First-principles data

half-Heusler TiNiPb [F-43m] (temperature: 300, mass of: Pb, mass: 118.7) was studied in Boltzmann equation in r2SCAN, with Pb's mass set to 118.7, where its κl,avg (300 K, BTE, r2SCAN, mass of one element modified) equals 13.11 W/m-K, its r2SCAN Boltzmann-transport lattice thermal conductivity κl along the best-conducting direction at room temperature after mass substitution on one element equals 13.11 W/m-K, its r2SCAN BTE phonon thermal conductivity κph in the direction of poorest heat conduction at room temperature, with one element assigned a different mass equals 13.11 W/m-K, its κ_lat anisotropy ratio (max/min) at room temperature from the r2SCAN phonon BTE with mass substitution on a single element equals 1.00, its κ_lat (avg., isotopically pure, 300 K, r2SCAN-BTE, mass of one element modified) equals 13.36 W/m-K and its average phonon linewidth-to-frequency ratio at room temperature from the r2SCAN Boltzmann transport equation with the mass of one element modified equals 0.70 %.

Within derived from HSE06, and from the Bethe-Salpeter equation (on r2SCAN's bands, from G0W0's gap), with any spin-orbit correction, orthorhombic SiO4Se [Pna21] is found to have a spin-orbit-corrected transition energy of the lowest dipole-allowed exciton of 4.92 eV.